Calculated properties

DFT-HSE06 predicts that a (100)-oriented AgCd2AlO4 surface in I-42m, No. 121 (5.1-Å-thick slab) has an electron affinity χ of 4.96 eV. DFT-HSE06 predicts that the (11-20) surface of PbS in P63/mmc (8.1 Å film) has an electron affinity χ of 3.33 eV. Experimentally, PbS (Fm-3m) has an electron affinity of 4.6 eV (300 K).